Calculated properties

Q: What does HSE06 hybrid DFT give for FeSe<sub>2</sub>O<sub>5</sub> [Pbcn]?
A: The calculated E<sub>gap</sub> is 2.83 eV.

Task: estimate the r2SCAN+rVV10 result for C<sub>18</sub>H<sub>14</sub>AuCl<sub>2</sub>PS [P-1].
Answer: electron density-of-states effective mass 11 m₀, CB effective density of states at room temperature 8.8e+20 per cm³, splitting between the lowest and second-lowest conduction bands 0.00 eV, hole effective mass m<sub>h</sub>* 18 m₀, density-of-states mass m<sub>d</sub>* for holes 8.6 m₀ and valence band effective density of states N<sub>v</sub> at room temperature 6.3e+20 per cm³

Q: What does r2SCAN meta-GGA give for FeRu<sub>6</sub>Al<sub>5</sub> [Immm]?
A: The first-neighbor distance r(Fe–Ru) is 2.55 angstrom and the first-neighbor distance r(Ru–Al) is 2.56 angstrom.

Q: What does r2SCAN meta-GGA give for Tb<sub>2</sub>Cu(SO<sub>4</sub>)<sub>2</sub>(OH)<sub>4</sub> [P2<sub>1</sub>/c]?
A: The elastic stiffness constant C<sub>44</sub> is 41.3 GPa, the elastic stiffness constant C<sub>55</sub> is 30.1 GPa, the elastic stiffness constant C<sub>66</sub> is 33.0 GPa, the elastic stiffness constant C<sub>15</sub> is 10.0 GPa, the elastic stiffness constant C<sub>25</sub> is 2.9 GPa and the elastic stiffness constant C<sub>35</sub> is -1.0 GPa.

Q: What does r2SCAN meta-GGA give for LaPdZnAl<sub>2</sub> [Imm2]?
A: The product of resistivity and electron mean free path along the least favourable axis is 17.7 ×10⁻¹⁶ Ω m².

Q: What does r2SCAN+rVV10 give for Fr2LiGdAt6 [Fm-3m, No. 225]?
A: The ΔE to next VB (same spin) is 0.00 eV.

Task: estimate the r2SCAN meta-GGA result for Y<sub>2</sub>TiPt<sub>9</sub> [P4/mmm].
Answer: average imaginary part of the interband relative permittivity (800–2500 nm) 23

Task: estimate the r2SCAN meta-GGA result for Dy<sub>2</sub>Ni<sub>2</sub>Sn [P4/mbm].
Answer: shortest Ni–Ni bond length 2.47 angstrom, first-neighbor distance r(Dy–Ni) 2.80 angstrom and first-neighbor distance r(Ni–Sn) 2.91 angstrom

Q: What does r2SCAN meta-GGA give for Sc<sub>8</sub>GaC<sub>4</sub> [I4/m]?
A: The plasma energy is 2.01 eV, the rms Fermi velocity ⟨v_F²⟩^(1/2) is 2.15 ×10⁵ m/s, the ρ<sub>0</sub> × λ is 30.8 ×10⁻¹⁶ Ω m², the lowest Drude plasma frequency is 1.27 eV, the ω<sub>p</sub>,max is 2.99 eV and the ρλ product along the best axis is 16.3 ×10⁻¹⁶ Ω m².

Task: estimate the r2SCAN+SOC result for FrPtIO6 [P312].
Answer: valence-band spin splitting 130 meV and conduction band spin-splitting energy 160 meV

Task: estimate the HSE06 hybrid DFT result for Cs<sub>4</sub>RbCuSb<sub>2</sub> [R-3m].
Answer: calculated E<sub>gap</sub> 1.38 eV

Q: What does r2SCAN+rVV10 shifted to the HSE06 gap give for CuP<sub>4</sub>Se<sub>4</sub>I [Cmce]?
A: The refractive index along the a axis at 589 nm is 3.03, the n<sub>b</sub>(589 nm) is 2.65 and the refractive index n<sub>c</sub> at 589 nm is 2.76.